First-principles data

We ran HSE06 ΔSCF on r2SCAN geometries on substitutional Hg on the Ga site (HgGa) in wurtzite gallium nitride (charge -1, atom: Ga with 4 N at 1.89 to 1.96 Å, 3.2 Å from the defect) (remark: such values missed their lab check, which had only other elements) and found that its change in gallium 2p binding energy from its perfect-crystal value is -0.52 eV. We ran ωB97M-V/SMD//B3LYP-D4 with no outer waters on aqueous-phase [Mn(C2H5O7P2)(OH)(H2O)3]− (octahedral, quintet, ligand bound by 2 phosphoryl O, protonated at alcohol O and phosphoryl O; ligand, in any protonation state: 1-hydroxyethane-1,1-diphosphonate) and found that its partial charge on Mn from IAO population analysis is 1.67 e, its intrinsic atomic orbital (IAO) charge of the 1-hydroxyethane-1,1-diphosphonate ligand is -2.29 e, its average net charge per water ligand from IAO population analysis is 0.06 e, its OH ligand charge (IAO) is -0.55 e, its most positive IAO partial charge among the hydrogen atoms is 0.440 e and its spin population at the Mn center is 3.85. We ran r2SCAN ΔSCF on HSE06 geometries on a Zr atom (bonded to 5 O at 1.98 to 2.20 Å; 8.6 Å from the defect's centre; 0.7 Å into the amorphous SiO2 from the SiO2/ZrO2 interface nearest the channel's upper face) at interstitial H (charge +1; 0.9 Å into the Si from the Si/SiO2 interface at the channel's upper face) in a stack of ZrO2/SiO2 on a (001)-oriented silicon substrate (remark: atoms' shifts narrowly missed their lab check; one small model of the interface; a final state kept from drawing electrons into an empty level; without the defect, a final state kept from drawing electrons into an empty level) and found that its Zr 3d BE shift vs. the same atom without the defect is 0.06 eV. We ran r2SCAN+rVV10 on a surface In atom (bonded to 5 O, and to Cl of the adsorbate; 1.0 Å below the adsorbate-free surface's top heavy atom; one of 2 alike) beside reacted TaCl5 (split into Cl4Ta (on In and O) and Cl (on In)) on clean bixbyite In2O3(111) surface (coverage 0.56 per nm²) (remark: other products may be lower) and found that its minimum In–O bond length is 2.09 Å, its longest In–O bond is 2.29 Å and its In–Cl(ads) bond length is 2.52 Å. When a Si vacancy with added 2 H (charge -2; 2.2 Å into the 4H-SiC from the interface; nearest its centre are H at 0.8 Å, H at 0.8 Å and C at 1.8 Å) in a stack of SiO2/4H-SiC(11-20) interface is calculated with PBEsol on HSE06 geometries (remark: atoms' shifts narrowly missed their lab check; one small model of the interface), the initial-state C 1s binding energy shift due to the defect, for a single atom 1.8 Å from the defect centre is -1.34 eV, the initial-state C 1s binding energy shift due to the defect, for a single atom 1.9 Å from the defect centre is -1.41 eV, the defect-induced initial-state C 1s binding-energy shift averaged over 2 atoms 2.2 Å from the defect center is -2.38 eV, the initial-state Si 2p binding energy shift due to the defect, for a single atom 2.8 Å from the defect centre is -0.85 eV, the defect-induced Si 2p BE shift without final-state effects (one atom 2.9 Å from the defect center, 3rd highest signed value of the 3 site types there) is -1.52 eV and the initial-state Si 2p BE shift due to the defect for the atom with the 2nd highest of 3 distinct values 2.9 Å from its center is -1.09 eV. We ran HSE on substitutional Be on the Al site (BeAl) in α-aluminum oxide (net spin 1 μB at charge 0 and 0 μB at charge -1) and found that its transition level ε(1-/0) measured from the VBM is 1.18 eV and its transition level ε(1-/0) measured down from the CBM is 6.93 eV. When an O atom (bonded to 2 Ga and 1 Zn; 2.42 Å from the defect) at an O vacancy holding two H (charge +2; as one H on metal and a hydroxyl; the missing O was bonded to 1 Ga and 3 Zn; nearest metals Ga at 1.7 Å, Zn at 2.1 Å, Zn at 2.3 Å, Zn at 2.9 Å and Ga at 3.4 Å) in amorphous Ga-Zn-O with Ga:Zn = 1:2 is calculated with LAK on r2SCAN geometries (remark: such values missed their lab check; a learned potential made the glass), the electric quadrupole coupling constant C_Q of the O-17 nucleus is 5.03 MHz. When N_O point defect close to the interface of amorphous SiO2 on amorphous InGaZnO4 (2.5 Å into the amorphous InGaZnO4 from interface 1, at a site bonded to 1 Ga + 1 In + 1 Zn) is calculated with r²SCAN (remark: one site in one model; includes a wider rearrangement of the stack; not converged with the cell's size; the same calculation in HSE06 missed its lab check), the defect effective U parameter centered on charge state +1 is -1.02 eV and the defect effective U parameter centered on charge state 0 is 0.44 eV. When the etch step H2O2(g) → H2O (near the surface, with no covalent bond to it) + O (on the site's neighbour Si and a further Si), with the surface's Si-Si parted (the first reaction of H2O2 near the Si-Si back bond of (*Si)2(*SiH)SiH; biaxially strained by +2%) on silicon (100) surface in the 2×1 reconstruction with one hydrogen atom at each end of every dimer (1.23 nm² cell) is calculated with HSE06-D3(BJ)//r2SCAN+rVV10 (remark: its k-points omit Γ, so the gap may be too wide), the calculated thin-slab bandgap (before the etch step, surface states included) is 2.08 eV, the slab valence band maximum (VBM) including surface states, relative to vacuum, before reaction is -5.67 eV, the E_LUMO (slab, before reaction, vs. vacuum) is -3.59 eV, the calculated HOMO–LUMO gap of the thin slab at the transition state, including surface states is 1.69 eV and the calculated electronic gap of the thin slab model with surface-bound products, counting surface states is 2.20 eV. When interstitial O near the interface of HfO2/SiO2 on Si(001) (0.9 Å into the amorphous HfO2 from interface 2, the first interface of SiO2 with HfO2, bonded to 1 Hf + 1 O + 1 Si at charge 0, bonded to 1 Hf + 2 Si at charge -2) is calculated with HSE (remark: one site in one model; the defect moves or rebonds away from this site; its depth differs with its charge), the M_tot (spin) for charge state -2 is 0.00 μB, the nearest-neighbour distance of the O atom (O–Si), q = -2 is 1.687 Å and the Q(O) from IAO analysis, charge state -2 is -0.88 e. When CsCl-prototype RuAl as a perfect lattice (pulled normal to (111) at 0 K with the lateral lattice held and no shear, in its smallest cell, which allows no slip, tension positive) is calculated with r²SCAN, the stress along the loading direction at 31.5% strain is 33.3 GPa, the stress along the loading direction at 33% strain is 33.3 GPa, the stress along the loading direction at 36% strain is 33.1 GPa and the stress along the loading direction at 39% strain is 32.9 GPa. We ran r²SCAN on antipolar o-Hf0.5Zr0.5O2 (Pbca) with 6.25% of cation sites occupied by Al and 6.25% by Ta (clamped to the polar phase's (001) plane at -2% biaxial strain, in its own lowest orientation, one quasi-random Hf14Zr14Al2Ta2O64 cell) (remark: not checked against measurements) and found that its ΔE relative to the polar Pca2_1 film is -3.4 meV per formula unit.